1. thermal ALD of RhSi on Si-terminated MnP-type RhSi(011) (axes b < a < c) from Rh(acac)(CO)2, then SiH4, then H2, doses: 10 Pa for 2 s then 100 Pa for 10 s then 100 Pa for 10 s, with 5 s purges, acac: acetylacetonate: a mean-field microkinetic model on r²SCAN+rVV10//rev-vdW-DF2 (worse than guessing on published processes) (remark: this model missed its lab check; growth from the precursor alone may be false; the precursor already loosens a ligand as it lands; the model has no sink for the precursor's carbon, so any that stays limits growth; self-limited growth, with solid SiO2 favoured) net Rh loading per cycle at T = 400 °C 3.6 atoms/nm², net Si loading per cycle at T = 400 °C 4.8 atoms/nm²
2. thermal ALD of Rh on Rh(111) from Rh(hfac)(CO)2, then (CH3)3CNH2, doses: 10 Pa for 2 s then 100 Pa for 10 s, with 5 s purges, hfac: hexafluoroacetylacetonate: a mean-field microkinetic model on RPBE//rev-vdW-DF2 (worse than guessing on published processes) (remark: this model missed its lab check; the model has no sink for the precursor's carbon, so any that stays limits growth; no growth of Rh, with solid C favoured; that may be false, as this functional puts deposition too far uphill) net Rh loading per cycle at T = 100 °C 0.00 atoms/nm²